Calculated properties

Crystal, Space group, System, Functional, Remark, B0 [GPa], experimental value
AlTlMgTe4, "I-4, #82", -, PET-OMAD-S (machine-learned potential), -, 26, -
Co5Pd4Fe4, "I4/m, #87", -, EAM (force field), -, 167, -
Pb2BaTe3, "P-3m1, #164", -, r2SCAN meta-GGA, -, 38, -
Co2Ti2Y, "I4/mmm, #139", -, MACE-MPA-0 (machine-learned potential), -, 121, -
Ti2TaNbRu2Al10, I4/mmm, -, MACE-MPA-0 (machine-learned potential), doubtful: this method may have relaxed the cell to another structure than the given one, 156, -
CdTi2Mo, P4/mmm, -, DFT (PBEsol), -, 131, -
Ge4Sn3Se2Te5, R3m, -, PET-OMat-S (machine-learned potential), -, 30, -
PtPd6, "C2/m, #12", -, GFN1-xTB (tight binding), -, 152, -
Rb2Cd2PBi, "P4mm, #99", -, PET-MAD-S 1.6 (machine-learned potential), -, 23, -
ReCoAs2, "P63/mmc, #194", -, DFT (PBEsol), -, 199, -
Na2GeSSe2, "Cmc21, #36", -, PET-MAD-S 1.6 (machine-learned potential), -, 26, -
Y4PSe2Te, "P2/m, #10", -, MACE-MPA-0 (machine-learned potential), -, 70, -
La4In2O, I4/mmm, -, DFT (PBEsol), -, 57, -
CoNi3, I4/mmm, -, r2SCAN meta-GGA, -, 218, -
Ti2Te, "P63/mmc, #194", -, r2SCAN meta-GGA, -, 98, -
PbSn2S3, "I4/mmm, #139", cell parameters taken from Sn2HgS3, rVV10, -, 73, -
Cd4ZnSe5, "I-4, #82", -, PET-OMAD-S (machine-learned potential), -, 54, -
Cd4Pd2Y3, "C2/m, #12", -, PET-OMAD-S (machine-learned potential), -, 72, -
ZnMn, "P4/mmm, #123", cell parameters taken from MnAl, MACE-MPA-0 (machine-learned potential), doubtful: it relaxed to a cell whose proportions differ from the given one's by over 8%, 121, -
Be3Mg2S4Se, "Imm2, #44", -, PET-OMAD-S (machine-learned potential), -, 73, -
VNi2AuS4, "P-42m, #111", -, PET-OMat-S (machine-learned potential), -, 44, -
Co4W4Ta, "I4/mmm, #139", cell parameters taken from TaW4Mo4, DFT (PBEsol), -, 121, -
TaZrScO6, "P-31c, #163", -, SevenNet-0 (machine-learned potential), -, 152, -
GaAlAu2O4, "R-3m, #166", cell parameters taken from Ag2AlGaO4, r2SCAN meta-GGA, -, 192, -
Bi4Au4Sr, "I4/m, #87", -, r2SCAN meta-GGA, -, 46, -
PbAuAs, "P213, #198", -, HSE06 hybrid DFT, -, 70, -
Cu4Ta3, "I4/mmm, #139", -, MACE-MPA-0 (machine-learned potential), -, 161, -
K2SnI6, Fm-3m, -, PET-MAD-S 1.6 (machine-learned potential), -, 12, -
wurtzite CdSe, P63mc, -, DFT-LDA, -, 58, bulk modulus 53 GPa
Mg2CdZnS4, P1, -, PET-OMat-S (machine-learned potential), -, 57, -
gamma′-trinickel aluminide, -, -, r2SCAN meta-GGA, -, 201, bulk modulus 170 GPa
InKTe, "Cmcm, #63", -, PET-MAD-S 1.6 (machine-learned potential), -, 22, -